Simulation summary

rVV10 predicts that monoclinic C6H8N2O2Se in P2_1/c has a ΔH_f of -0.16 eV atom⁻¹.

hybrid DFT (HSE06) predicts that orthorhombic Ga5N3Se3 in Pmm2 (remark: doubtful: it includes the strain energy of another functional's geometry) has a ΔH_f of -0.43 eV atom⁻¹.

DFT (LDA) gives monoclinic HfVS4 in C2/m (remark: doubtful: it includes the strain energy of another functional's geometry) a ΔH_f of -1.27 eV atom⁻¹.

DFT-PBEsol predicts that hexagonal Al3Y3AgCuZn in P-6 has a ΔH_f of -0.49 eV atom⁻¹.